When interstitial O in CaSn(BO3)2 in R-3 is calculated with r2SCAN with HSE06 band edges (remark: further charges may be stable), the (+1/0) CTL above the VBM is 0.89 eV, the (+1/0) CTL below the CBM is 4.99 eV, the (0/−1) CTL above the VBM is 2.92 eV, the (0/−1) CTL below the CBM is 2.96 eV, the (−1/−2) CTL above the VBM is 3.29 eV and the (−1/−2) CTL below the CBM is 2.59 eV.

When O_{I} in Nb₃TeI₇ in P3m1, no. 156 (Wyckoff position 3d (0.83, 0.17, 0.74)) is calculated with r2SCAN+rVV10 with HSE06 band edges, the (+1/0) CTL above the VBM is 0.41 eV, the (+1/0) CTL below the CBM is 0.76 eV, the (0/−1) CTL above the VBM is 1.00 eV and the (0/−1) CTL below the CBM is 0.17 eV.

When v_{As} in BaMgAsF in P4/nmm, no. 129 is calculated with r2SCAN with HSE06 band edges (remark: further charges may be stable), the (+2/+1) CTL above the VBM is 0.55 eV, the (+2/+1) CTL below the CBM is 1.65 eV, the (+1/0) CTL above the VBM is 1.94 eV and the (+1/0) CTL below the CBM is 0.26 eV.

We ran HSE06 on K_{Ba} in barium tungsten oxide Ba₃W₂O₉ in R3̄c, no. 167 and found that its (+1/0) CTL above the VBM is 0.87 eV, its (+1/0) CTL below the CBM is 4.14 eV, its (0/−1) CTL above the VBM is 0.88 eV and its (0/−1) CTL below the CBM is 4.13 eV.

When Li_{Sr} in SrSnSi₃O₉ in P6̄c2, no. 188 is calculated with r2SCAN with HSE06 band edges (remark: further charges may be stable), the (0/−1) CTL above the VBM is 1.68 eV and the (0/−1) CTL below the CBM is 4.05 eV.

When Sn_{Hf}–La_{Hf} in monoclinic hafnium(IV) oxide is calculated with r2SCAN, the (0/−1) CTL above the VBM is 0.38 eV and the (−1/−3) CTL above the VBM is 3.98 eV.

We ran HSE06 on F_{O} in ordered Ba₀.₈Sr₀.₂O in I4/m, no. 87 (Wyckoff position 2b at (0, 0, 0.5)) and found that its (+1/0) CTL above the VBM is 3.49 eV and its (+1/0) CTL below the CBM is 0.00 eV.

We ran DD-RSH-CAM on Li on Zn's site in Zn4TeSe3 in R3m (site 3a at 0 0 0.75) and found that its (0/−1) CTL above the VBM is 0.08 eV and its (0/−1) CTL below the CBM is 1.92 eV.